First-principles data

Q: What does r2SCAN+SOC give for MgTiPtZn [F-43m]?
A: The calculated energy gap is 0.0 eV.

Task: estimate the MACE-MPA-0+D3(BJ) (machine-learned potential) result for rhombohedral CdAlSbSe [R3m].
Answer: C$_{44}$ 14.31 GPa, Poisson's ratio (Hill) 0.348, longitudinal sound velocity v$_l$ (polycrystalline) 3.818 km/s, speed of sound (shear waves, polycrystal) 1.844 km/s and θ$_D$ from elastic constants 202.0 K

Q: What does DFT-HSE06 give for Ca2SnSb2 [Immm]?
A: The average volume per atom is 30 Å^3/atom.

Q: What does DFT-PBEsol give for rhombohedral zirconium aluminum carbide Zr$_2$AlC [R3m]?
A: The lowest optical phonon frequency at Γ (imaginary shown as negative) is 156.1 cm-1.

Task: estimate the HISS result for tetragonal potassium thiogallate [I4/mcm].
Answer: lowest optical phonon frequency at Γ (imaginary shown as negative) 84.09 cm-1

Q: What does PET-OMat-S (machine-learned potential) give for cubic Ba-Ca-Zn-Sn compound BaCaZnSn [F$\bar{4}$3m]?
A: The bulk modulus K is 28 GPa.

Task: estimate the r2SCAN+D3(BJ) result for monoclinic B$_2$Cl$_3$I$_3$ [Pm] (at 1.5 GPa) (remark: without LO-TO splitting).
Answer: top zone-centre optical mode 916 cm-1

Q: What does rVV10 give for monoclinic BiAs$_2$PS$_6$ [Pm]?
A: The CBM effective mass is 0.52 m_e.

Q: What does optB88-vdW give for rhombohedral Rh-Cu compound Rh$_2$Cu$_3$ [R$\bar{3}$m] (+0.5% biaxial strain in the (0001) plane)?
A: The electronic DOS in a window of about ±0.2 eV centered on the Fermi energy is 0.897 states/eV per atom.

Q: What does PET-OMat-S (machine-learned potential) give for tetragonal Nb-Ir-Pt compound Nb$_2$IrPt$_5$ [I4/mmm] (-3% uniaxial strain along [100], other dimensions held)?
A: The strain energy per atom is 19.65 meV/atom and the σ$_{uniaxial}$ (tensile > 0) is -14.00 GPa.

Task: estimate the DFT-PBEsol result for monoclinic Rb$_2$TiCl$_2$Br$_4$ [C2/m] (remark: doubtful).
Answer: CBM effective mass 2.09 m_e

Q: What does r2SCAN+D3(BJ) give for trigonal silver aluminum sulfide [P3m1] (+1% biaxial strain in the (10-10) plane)?
A: The strain energy per atom is 2.031 meV/atom and the direction-averaged in-plane stress σ$_{ip}$ (positive for tension) is 1.788 GPa.

Q: What does N12 give for rhombohedral Pt-Rh compound PtRh [R$\bar{3}$m]?
A: The electronic DOS in a window of about ±0.2 eV centered on the Fermi energy is 1.796 states/eV per atom, the Fermi velocity averaged over the Fermi surface is 4.056 10⁵ m/s, the ħω_p (directional average) is 8.474 eV, the in-plane Drude plasma frequency is 8.277 eV, the c-axis unscreened plasma energy is 8.856 eV and the direction-averaged ρλ is 3.541 10⁻¹⁶ Ω m².

Q: What does DFT-PBEsol give for trigonal Ba$_3$Al$_3$Ge$_2$SbO$_{14}$ [P321]?
A: The calculated E$_g$ (direct) is 3.720 eV.

Task: estimate the SevenNet-l3i5 (machine-learned potential) result for monoclinic lithium silver gold selenide Li$_4$AgAu$_3$Se$_4$ [C2/m] (on the lattice of Li4AgAu3S4) (remark: without LO-TO splitting).
Answer: top zone-centre optical mode 427 cm-1

Task: estimate the DFT-r2SCAN result for magnesium oxide (-2% uniaxial strain along [001]).
Answer: mass density 3.665 g/cc, mean nearest-neighbour distance 2.056 Å, shortest O–neighbor distance in the first coordination shell 2.056 Å, largest O–ligand distance in the first coordination shell 2.108 Å and strain averaged over the two transverse directions 0.489 %
Experimentally, unstrained MgO (periclase, Fm-3m) has a density of 3.58 g/cm³ (298 K).

Q: What does DFT-PBEsol give for tetragonal Os-Ga compound OsGa$_3$ [P4$_2$/mnm] (at 6 GPa)?
A: The average volume per atom is 17 Å^3/atom.

Q: What does GFN1-xTB (tight binding) give for rhombohedral In$_3$Al$_2$P$_4$Sb [R3m] (+1.5% biaxial strain in the (0001) plane)?
A: The average volume per atom is 25 Å^3/atom.

Q: What does DFT-r2SCAN give for orthorhombic InAlB$_2$Sb$_4$ [Pmm2]?
A: The formation energy is 0.3 eV/atom.

Task: estimate the SCAN+rVV10 result for R-phase bismuth ferrite (-3% biaxial strain in the (0001) plane, other dimensions held).
Answer: maximum spin magnetic moment on a single atom 3.926 Bohr magnetons, strain energy per atom 30.62 meV/atom and direction-averaged in-plane stress σ$_{ip}$ (positive for tension) -13.65 GPa
Experiment gives unstrained BiFeO3 (perovskite, R3c) an ordered moment of 3.7 μB (for Fe, neutron diffraction).

Q: What does DFT-r2SCAN give for orthorhombic Y-Pt-Zn compound YPt$_2$Zn$_3$ [Imm2]?
A: The formation energy is -0.8 eV/atom.

Task: estimate the WC result for hexagonal Ca$_3$SeC$_3$ [P$\bar{6}$m2].
Answer: modulus of rigidity (Hill average) 30.74 GPa, Young's modulus (Voigt–Reuss–Hill average) 79.36 GPa, C$_{11}$ 113.2 GPa, C$_{12}$ 64.27 GPa and C$_{13}$ 21.38 GPa

Q: What does PET-OMat-S (machine-learned potential) give for tetragonal Pb$_2$Fe$_2$OS$_2$F$_2$ [I4/mmm]?
A: The modulus of rigidity (Hill average) is 29.78 GPa, the Young's modulus (Voigt–Reuss–Hill average) is 78.52 GPa, the C$_{11}$ is 143.3 GPa, the C$_{12}$ is 67.49 GPa, the C$_{13}$ is 41.91 GPa and the C$_{33}$ is 88.34 GPa.

Task: estimate the DFT-r2SCAN result for tetragonal Ir-Rh-Zn compound Ir$_2$RhZn [I$\bar{4}$m2].
Answer: (ρλ)_ab 9.921 10⁻¹⁶ Ω m² and ρλ product along [001] 13.56 10⁻¹⁶ Ω m²